DFT results

## tetragonal Hf4CoGa in No. 124
SevenNet-0 (machine-learned potential) results
volume: 19.0 Å³ per atom

## tetragonal MgCuZn2O4 in No. 121, at 4 GPa
BEEF-vdW results
volume: 12.1 Å³ per atom